Crystal	Symmetry	Method	Electronic DOS in a window of about ±0.4 eV centered on the Fermi energy [states/eV per atom]	Hill shear modulus [GPa]	Young's modulus (Voigt–Reuss–Hill average) [GPa]	Elastic modulus C11 [GPa]	Elastic modulus C12 [GPa]	Elastic modulus C13 [GPa]
La2Mg17	R-3m	DFT-PBEsol	0.481	28.74	69.25	78.62	23.13	16.55